Computed values

amorphous HfO₂ with 6.7 F/nm², ligand transfer F* + SiHCl(CH3)2 → H* + SiFCl(CH3)2, which hands H to a top Hf atom (originally bonded to 5 F and 1 O), lateral cell area of 1.19 nm²
functional: transition-state theory on RPBE//r2SCAN+rVV10
remark: r2SCAN+rVV10 missed its lab check on barriers; a higher saddle may lie on the way; one patch of a glass that a learned potential made; the barrier may be largely the molecule's release from another site; the products lie above the transition state; the surface is metastable, as it has a lower form; this method's largest rise lies between other states
log10 of the reaction rate per free site (s⁻¹) from the gas at 1 Torr and 150 °C: -14.3
log10 of the reaction rate per free site (s⁻¹) from the gas at 1 Torr and 250 °C: -11.6
log10 of the reaction rate per free site (s⁻¹) from the gas at 1 Torr and 350 °C: -9.7

amorphous InGaZnO_x (In/Ga/Zn molar ratio 2/1/2), Zn atom (with a share of the trapped electrons; neighbours O at 1.94, 2.01 and 2.03 Å; nearest metal In at 2.53 Å; 4.33 Å from the defect) at interstitial H (charge -1; as a hydroxyl; nearest metals Zn at 2.6 Å, In at 2.7 Å, In at 2.7 Å, Zn at 2.9 Å and In at 2.9 Å)
functional: HSE06 on r2SCAN geometries
remark: such values missed their lab check; a learned potential made the glass; it may ionize in a larger cell; metals trap two of the electrons, and in HSE06 such forms are almost never as stable as charge +1
nuclear quadrupole coupling constant C_Q of ⁶⁷Zn: 16.9 MHz
quadrupolar asymmetry: 0.51

bare Co(0001), tricarbonyl(trimethylenemethane)ruthenium adsorbed on a full inhibitor layer of (dimethylamino)trimethylsilane (bound by SiMe3(NMe2) → SiC5H14N* + ½ H2; 2.0 per nm²), less one molecule per cell,, 1.47 nm² cell, gas at 10 Pa
functional: transition-state theory on optB88-vdW//r2SCAN+rVV10
remark: not checked against measurements; with estimated vibrations
log10(θ) at adsorption-desorption equilibrium for the intact molecule, 250 °C, reactions ignored: 0.0

the aqueous equilibrium [In(H2O)6]³⁺ + C5H7NO4²⁻ ⇌ [In(C5H7NO4)(H2O)3]⁺ + 3 H2O, ligand, in any protonation state: L-glutamate
functional: DLPNO-CCSD(T)/CBS//B3LYP-D4 plus ωB97M-V/SMD solvation with no outer waters
remark: the same calculation in ωB97M-V/SMD missed its lab check; the method's mean absolute error on like measurements is 9.5 log units
lg K for complex formation at 25 °C: 31.9

bare Ru(0001), reaction TiCl4 → TiCl3* + Cl* at a full inhibitor layer of acetylacetone (enol) (bound by Hacac → C5H7O2* + ½ H2; 2.5 per nm²), 1.57 nm² cell
functional: r2SCAN+rVV10
remark: not checked against measurements; other bonds change too; the inhibitors move aside, over an unknown barrier
energy change of reaction from isolated reactants to adsorbed products: -1.27 eV

Nb adatom on pristine freestanding monolayer h-BN, at its final position after adsorption
functional: r2SCAN+rVV10
Bader charge of Nb: 0.21 e
m_Hirshfeld(Nb): 4.32 Bohr magnetons
total spin magnetic moment: 5 Bohr magnetons
shortest Nb–N interatomic distance: 2.34 Å

otherwise H-terminated Ge(110), band of the Si-H stretch of SiH2 bonded to C and Ge (2 modes per cell) at the reacting site after the step SiH3CH3(g) → SiH2CH3* + H* (at two bonded surface atoms (bare Ge and bare Ge)), lateral cell size 1.4 nm²
functional: rev-vdW-DF2
remark: the product may have lower forms
average length of the bonds undergoing the stretching vibration: 1.497 Å

gas-phase reaction Ta(OEt)5 → Ta(OEt)4 + OEt
functional: a collision-limit estimate on ωB97M(2)//PBE0-D3(BJ)
remark: not checked against measurements
log10 k∞ (s⁻¹), upper bound, 200 °C: -27.4
log10 k∞ (s⁻¹), upper bound, 300 °C: -18.9
log10 k∞ (s⁻¹), upper bound, 400 °C: -12.9

the reaction SiH3N(CH3)2* → SiH2N(CH3)2* + H* on Ni/Si-terminated NiSi(111)
functional: harmonic transition-state theory on optB88-vdW//rev-vdW-DF2
remark: the same calculation in rev-vdW-DF2 missed its lab check on barriers; the saddle has no imaginary mode on a rigid slab; it probably has a faster way to split; the saddle is mainly another motion than the bond's breaking
log₁₀ of the forward rate constant kf (s⁻¹) at 200 °C: 11.0
log₁₀ of the forward rate constant kf (s⁻¹) at 300 °C: 11.2
log₁₀ of the forward rate constant kf (s⁻¹) at 400 °C: 11.3
log10 of the reverse rate constant in s⁻¹ at 300 °C, per site at unit coverages: 1.9
log10 of the reaction probability per gas-surface collision at 300 °C: 0.0

wurtzite GaN alloyed with Gd at 8.33% of the cation sites, (0001) thin film under -2% biaxial strain, one quasirandom Ga₄₄Gd₄N₄₈ supercell
functional: r2SCAN+rVV10
remark: not checked against measurements
longitudinal sound velocity v33^D: 7.57 km/s

hydrogenated amorphous silicon carbonitride (SiCN:H) with 39% H (modelled as Si36N22C28H54), one HCl molecule, at one cell's lowest site, centred 2.69 Å from the nearest atom of the undisturbed glass, closest contact H to H 1.48 Å
functional: r2SCAN+rVV10
remark: not checked against measurements; the glass is a bond-switching model; for the intact gas, which may also react with the glass
insertion energy (from the gas phase, negative when bound): -0.48 eV
zero-point energy correction to the solution energy: 0.04 eV

Cl-covered Si(001)-2×1, reaction Si2H6(g) + Cl* → SiH3* + SiH3Cl(g) (exchange with a surface group; the two bonds swap partners) at a surface Si atom, 2.36 nm² cell
functional: ωB97M-V//r2SCAN+rVV10
remark: not checked against measurements; includes a rearrangement after desorption
energetic span δE, max(Ej − Ei) with state j after state i, desorption included: 2.37 eV

gas-phase reaction YCl2(NEtMe) → YCl2 + NEtMe
functional: a collision-limit estimate on ωB97M(2)//PBE0-D3(BJ)
remark: not checked against measurements
log10 k∞ (s⁻¹), upper bound, 200 °C: -20.9
log10 k∞ (s⁻¹), upper bound, 300 °C: -13.8
log10 k∞ (s⁻¹), upper bound, 400 °C: -8.9

gas-phase protolysis Pt(CH3)3Cp + HCl → Pt(CH3)2CpCl + CH4
functional: ωB97X-D3(BJ)
Pt–C bond distance (reacting bond, first reactant): 2.05 Å
Mayer bond order (MBO) of the reactive Pt–C bond in the first reactant: 0.94
first reactant's Hirshfeld charge on platinum: 0.49 e
r(H-Cl) for the reacting bond of reactant 2: 1.28 Å
Mayer's bond order for the reacting hydrogen-chlorine bond in the second-listed reactant: 0.99

BaTiO₃ (perovskite, 8 f.u. cell, 5 Sn in place of Ti), 1 SQS cell, stress = 0
functional: HSE06 on r2SCAN+rVV10 geometries
remark: not checked against measurements
energy with respect to 0.375 BaTiO₃ + 0.625 BaSnO₃ in their perovskite phases: -0.3 meV per formula unit

the gas-phase protolysis ScCp3 + HCOOH → Sc(HCOO)Cp2 + CpH
functional: ωB97X-D3(BJ)
Sc–O internuclear separation for the new bond in the first-listed product: 2.19 Å
Sc-O Mayer BO (bond formed, product 1): 1.07
partial atomic charge (Hirshfeld) on Sc in product 1: 0.45 e
new H–C bond length in the second product: 1.11 Å
H–C Mayer bond order in the second product (new bond): 0.92